ordered Cs₀.₅Rb₀.₅SnBr₃ (P4/mmm, No. 123) | LDA (remark: doubtful: the gap is so narrow that the bands may be inverted) | hole eff. mass (directional harmonic avg.) 0.028 m₀
CsCaH3 (Pm-3m), -1% biaxial strain in the (111) plane | LDA | hole eff. mass (directional harmonic avg.) 0.663 m₀ | E_strained − E_unstrained 0.718 meV/atom | average in-plane stress (σxx + σyy)/2 (tensile > 0) -0.651 GPa
cubic perovskite yttrium orthoaluminate | PBE | hole eff. mass (directional harmonic avg.) 0.731 m₀ | G_Hill 136.9 GPa | polycrystalline Young's modulus (Hill) 334.2 GPa | elastic tensor component C11 365.4 GPa | elastic tensor component C12 117.0 GPa
Mo4SeTe7 (P3m1), +1% biaxial strain in the (0001) plane | r²SCAN | hole eff. mass (directional harmonic avg.) 1.239 m₀
AlInGa2S6 (R3), +1.8% shear strain between [0001] and [1-100] | PBEsol (remark: doubtful) | hole eff. mass (directional harmonic avg.) 0.627 m₀
fluorite calcium fluoride, biaxially strained by +1% in the (111) plane, cell otherwise fixed | PBE | hole eff. mass (directional harmonic avg.) 1.884 m₀ | E_strained − E_unstrained 1.543 meV/atom | average in-plane stress (σxx + σyy)/2 (tensile > 0) 1.619 GPa
Pb2F3Cl (R3m) | PBEsol (remark: doubtful) | hole eff. mass (directional harmonic avg.) 2.425 m₀
ordered Mg₀.₅Zn₀.₅S₀.₅Se₀.₅ (P3m1, No. 156), biaxially strained by +2.4% in the (0001) plane | PBE | hole eff. mass (directional harmonic avg.) 0.379 m₀ | E_strained − E_unstrained 8.468 meV/atom | average in-plane stress (σxx + σyy)/2 (tensile > 0) 2.193 GPa
Br₂CaH₁₂O₆ (P321, No. 150), uniaxially strained by -1% along [0001] | PBEsol (remark: doubtful) | hole eff. mass (directional harmonic avg.) 1.228 m₀
vacancy-ordered double perovskite cesium platinum iodide, biaxially strained by +0.8% in the (111) plane | PBEsol (remark: doubtful) | hole eff. mass (directional harmonic avg.) 0.779 m₀
AlB₂N₃ (P6₃/mmc, No. 194), under 6 GPa | GLLB-SC | hole eff. mass (directional harmonic avg.) 1.355 m₀
ordered Sn₀.₅Si₀.₂₅Ge₀.₂₅O₂ (Cmmm, No. 65), under 2 GPa | r²SCAN | hole eff. mass (directional harmonic avg.) 1.388 m₀
Al₃NO₃ (R3̄m, No. 166) | PBEsol (remark: doubtful) | hole eff. mass (directional harmonic avg.) 1.210 m₀
ordered Sc₀.₈In₀.₂N (Immm, No. 71) | PBEsol | hole eff. mass (directional harmonic avg.) 0.465 m₀ | G_Hill 142.3 GPa | polycrystalline Young's modulus (Hill) 346.8 GPa | Poisson's ratio (Voigt–Reuss–Hill average) 0.219 | vL (polycrystal) 8.639 km/s
CCdSSi (P3m1, No. 156), uniaxially strained by -1% along [0001] | PBE | hole eff. mass (directional harmonic avg.) 0.465 m₀ | E_strained − E_unstrained 1.406 meV/atom | uniaxial normal stress (compression negative) -2.839 GPa
Sc2AlN3 (P-3m1) | LDA (remark: doubtful: the gap is so narrow that the bands may be inverted) | hole eff. mass (directional harmonic avg.) 0.431 m₀
Ge3Si3N8 (Imm2), +3% biaxial strain in the (001) plane | LDA | hole eff. mass (directional harmonic avg.) 0.731 m₀ | E_strained − E_unstrained 23.78 meV/atom | average in-plane stress (σxx + σyy)/2 (tensile > 0) 13.57 GPa
ordered PbS₀.₅Se₀.₅ (P4/nmm, No. 129), biaxially strained by +1.5% in the (001) plane | PBEsol (remark: doubtful: the gap is so narrow that the bands may be inverted) | hole eff. mass (directional harmonic avg.) 0.113 m₀
Pb2ZrSnO6 (Amm2), -3% biaxial strain in the (100) plane, other dimensions held | PBEsol | hole eff. mass (directional harmonic avg.) 0.606 m₀ | E_strained − E_unstrained 29.41 meV/atom | average in-plane stress (σxx + σyy)/2 (tensile > 0) -11.65 GPa
O₆SnSr₂Zr (I4/m, No. 87) | rSCAN (remark: doubtful) | hole eff. mass (directional harmonic avg.) 2.268 m₀
calcium magnesium nitride (CaMg₂N₂) (P3̄m1, No. 164) | r²SCAN+D4 | hole eff. mass (directional harmonic avg.) 0.588 m₀ | G_Hill 83.87 GPa | polycrystalline Young's modulus (Hill) 201.5 GPa | elastic tensor component C11 235.8 GPa | elastic tensor component C12 66.01 GPa
HfZr3O8 (Pmmm), at 9 GPa | r²SCAN (remark: doubtful) | hole eff. mass (directional harmonic avg.) 0.705 m₀
K4AlTaCl12 (R-3m), +0.8% biaxial strain in the (10-10) plane | AM05 | hole eff. mass (directional harmonic avg.) 2.091 m₀
C₂CsLuO₆ (C2/c, No. 15), ε = +2% along [100], all other strain components zero | r²SCAN (remark: doubtful) | hole eff. mass (directional harmonic avg.) 2.974 m₀